DFT results

crystal & space group & case & experimental value & functional & remark & E$_{vac}$ − E$_{CBM}$ [eV] \\
\hline
ordered W$_{0.5}$Mo$_{0.5}$S$_{2}$ & Pmma & atomically thin sheet, 2-layer slab & - & optB88-vdW & - & 4.43 \\
CuInTe2 & P-4m2 & sheet, 5 layers & - & HSE06 hybrid DFT & - & 3.89 \\
PtAsBr & P3m1 & atomically thin sheet, 2-layer slab & - & DFT (PBE) & doubtful & 4.89 \\
Cd3Zn2S5 & Cm & (010) surface, 6.0 Å film & - & DFT (PBE) & - & 4.00 \\
2H-SiC & P63mc & (11-20) surface, 10.8 Å film, hydrogen-capped & - & DFT (PBEsol) & - & 2.40 \\
ZrO$_{2}$ & - & (100)-cut slab, ~9 Å thick, outermost Zr replaced by Hf & - & DFT (PBE) & - & 2.02 \\
Ga2SeS & - & neutral S-on-Se antisite in a sheet, 36-atom cell & - & DFT (PBEsol) & doubtful & 3.82 \\
BiSbTe$_{3}$ & R3m & atomically thin sheet, 1 monolayer & - & optB86b-vdW & - & 4.38 \\
(110)-oriented SiO$_{2}$ surface & C222$_{1}$ & slab thickness = 4.4 Å & SiO2 (amorphous): electron affinity 0.9 eV (300 K, approximate) & r2SCAN meta-GGA & - & 2.36 \\
Mo$_{2}$WS$_{4}$Te$_{2}$ & - & atomically thin sheet & - & rSCAN & - & 3.79 \\
(110)-oriented zinc-blende InP surface & - & slab thickness = 6.3 Å & electron affinity 4.38 eV (single crystal, (110) face, photoelectric threshold minus gap) & HSE06@PBE & - & 4.29 \\
(11$\bar{2}$0)-oriented ordered Ga$_{0.5}$Al$_{0.5}$N surface & P3m1 & slab thickness = 9.5 Å & - & DFT-LDA & - & 3.89 \\